Simulation summary

rMGGAC gives Fe3Pt4Al (Pmmm) a DOS within ~0.2 eV of EF of 0.525 states/eV per atom, a spin polarization around the Fermi energy of -55.95 % and a maximum site-projected spin moment of 3.297 μB.
r²SCAN gives tetragonal CuFeGa2Ir2Ti2 (P-4m2) (-1.5% biaxial strain in (001), no Poisson relaxation) a DOS within ~0.2 eV of EF of 0.370 states/eV per atom, a spin polarization around the Fermi energy of 15.88 % and a maximum site-projected spin moment of 1.889 μB.
r²SCAN+rVV10 predicts that monoclinic CuGeS3 (P21/m) has a DOS within ~0.2 eV of EF of 0.274 states/eV per atom.
HSE predicts that ZrIrNiSn (R3m) (+2.4% uniaxial strain along [11-20]) has a DOS within ~0.2 eV of EF of 0.546 states/eV per atom and a ⟨vF⟩ of 4.454 10⁵ m/s.
GGA-PBEsol predicts that rhombohedral Al3PtW2 (R-3m) (keeping the Ta2PtAl3 lattice) has a DOS within ~0.2 eV of EF of 0.479 states/eV per atom.
GGA-PBEsol predicts that hexagonal BaPb5 (P6/mmm) has a DOS within ~0.2 eV of EF of 0.475 states/eV per atom.
GGA-PBEsol gives Heusler Co2GaMn (Fm-3m) (ε = -2.4% along [110], all other strain components zero) a DOS within ~0.2 eV of EF of 0.527 states/eV per atom, a ⟨vF⟩ of 1.912 10⁵ m/s, a spin polarization around the Fermi energy of 78.87 %, a maximum site-projected spin moment of 2.618 μB, a magnetocrystalline anisotropy K per atom (K > 0 for an easy axis) of -0.003 meV per atom and a MAE per unit volume (positive for easy-axis anisotropy) of -0.040 MJ/m³. Experimentally, unstrained Co2GaMn (L21, Fm-3m) has an ordered moment of 3 μB (for Mn).
BLYP gives CoNiSi2 (P21) (+3.6% biaxial strain in the (010) plane, other dimensions held) (remark: doubtful: the average over energy may be far from the value at the Fermi level itself, and can even change the other way) a DOS within ~0.2 eV of EF of 0.432 states/eV per atom.
r²SCAN predicts that orthorhombic MnPt7 (Cmmm) (+1.5% biaxial strain in (001), no Poisson relaxation) has a DOS within ~0.2 eV of EF of 1.042 states/eV per atom, a spin polarization around the Fermi energy of 11.47 % and a maximum site-projected spin moment of 3.974 μB.
HISS predicts that rhombohedral C2Mo2Nb (R-3m) has a DOS within ~0.2 eV of EF of 0.379 states/eV per atom.
r²SCAN predicts that rhombohedral Al2C5Mo2W (R3m) has a DOS within ~0.2 eV of EF of 0.356 states/eV per atom.
r²SCAN gives Ti4CrN4 (I4/m) a DOS within ~0.2 eV of EF of 0.396 states/eV per atom, a spin polarization around the Fermi energy of -20.90 % and a maximum site-projected spin moment of 2.026 μB.
GGA-PBEsol gives monoclinic Co3Ni2PtRh2 (Cm) a DOS within ~0.2 eV of EF of 1.248 states/eV per atom, a spin polarization around the Fermi energy of -33.02 % and a maximum site-projected spin moment of 1.890 μB.
optB88-vdW predicts that hexagonal Al3CoHf3Pt2 (P-62m) has a DOS within ~0.2 eV of EF of 0.545 states/eV per atom.
r²SCAN+SOC gives tetragonal AgGa5In (P4/mmm) (-2.4% (110) biaxial strain) a DOS within ~0.2 eV of EF of 0.384 states/eV per atom, a strain-induced change in total energy of 2.015 meV per atom and a mean in-plane stress σ∥ (positive = tensile) of -0.804 GPa.
vdW-DF3-opt1 gives trigonal F6GaHgSn (P3) a DOS within ~0.2 eV of EF of 0.355 states/eV per atom.